First-principles data

formula & space group & case & functional & remark & isotropic hyperfine coupling constant of ¹⁷⁷Hf [MHz] & ¹⁷⁷Hf anisotropic hyperfine parameter b (A∥ = a + 2b) [MHz] \\
\hline
hafnium oxide (HfO$_{2}$) & Pca2$_{1}$ & defect pair of an aluminum atom occupying a hafnium lattice site and a hydrogen interstitial, charge +1, spin 1/2, about C1 symmetry, nucleus: Hf with 7 O at 2.08 to 2.28 Å, 3.46 Å from the atom with the most spin & DD-PBE0 on HSE06 geometries & a lower, rearranged state exists; the electron may be partly the host's own; the isotropic part lacks core polarization & -9.98 & -0.30 \\
HfZrO4 & Pc & F on O's site next to N on O's site, polar orthorhombic phase, Hf and Zr in alternate (001) planes, charge +1, spin 1/2, on the O site with 1 Hf and 2 Zr at a mean 2.11 Å and the O site with 2 Hf and 1 Zr at a mean 2.11 Å, about C1 symmetry, nucleus: Hf with 5 O at 2.04 to 2.20 Å, 1 N at 2.17 Å and 1 F at 2.31 Å, 2.17 Å from the atom with the most spin & HSE06 & this charge is never the stable one; the isotropic part lacks core polarization & -17.5 & -0.74 \\